| Crystal | Space group | System | Method | Mean electron effective mass [m_e] |
|---|---|---|---|---|
| Pb₂SnTiO₆ | R3m | -0.8% uniaxial strain along [0001] | LDA | 0.86 |
| ZrGeSi₂O₈ | P3m1 | on the lattice of TiGeSi2O8 | AM05 | 0.79 |